Calculated properties

[DFT-HSE06] AgHf4N3 in R-3m: calculated band gap = 0.00 eV